tetragonal Ca3PrPd4 in #123, H interstitial by DFT (r2SCAN) (remark: 4f moments left out) → E_bind (single H interstitial) 0.47 eV, excess volume of the cell with one added H atom over the pristine cell 1.7 Å^3, change in total magnetization of the cell upon insertion of one H atom 0.00 Bohr magnetons
AuCu3-type LaPd3, H interstitial by DFT (r2SCAN) → E_bind (single H interstitial) 0.09 eV, excess volume of the cell with one added H atom over the pristine cell 4.2 Å^3, change in total magnetization of the cell upon insertion of one H atom 0.00 Bohr magnetons
Sr3Y2Pd5 in P4/mmm, interstitial H by DFT (r2SCAN) → E_bind (single H interstitial) 0.59 eV, excess volume of the cell with one added H atom over the pristine cell 1.4 Å^3, change in total magnetization of the cell upon insertion of one H atom 0.00 Bohr magnetons
LaNiSb in P63/mmc, interstitial H by DFT (r2SCAN) → E_bind (single H interstitial) 0.61 eV, excess volume of the cell with one added H atom over the pristine cell 3.6 Å^3, change in total magnetization of the cell upon insertion of one H atom 0.00 Bohr magnetons
hexagonal Sc2Zr3Pt3 in #193, H interstitial by DFT (r2SCAN) → E_bind (single H interstitial) 0.72 eV, excess volume of the cell with one added H atom over the pristine cell 0.6 Å^3, change in total magnetization of the cell upon insertion of one H atom 0.00 Bohr magnetons
orthorhombic LaNi4In in #65, H interstitial by DFT (r2SCAN) → E_bind (single H interstitial) 0.32 eV, excess volume of the cell with one added H atom over the pristine cell 3.8 Å^3, change in total magnetization of the cell upon insertion of one H atom 0.00 Bohr magnetons
tetragonal CaPd6Pb in #123, H interstitial by DFT (r2SCAN) → E_bind (single H interstitial) 0.51 eV, excess volume of the cell with one added H atom over the pristine cell 2.1 Å^3, change in total magnetization of the cell upon insertion of one H atom 0.00 Bohr magnetons
RhPd8B in P-31m, interstitial H by DFT (r2SCAN) → E_bind (single H interstitial) 0.12 eV, excess volume of the cell with one added H atom over the pristine cell 3.4 Å^3, change in total magnetization of the cell upon insertion of one H atom -0.92 Bohr magnetons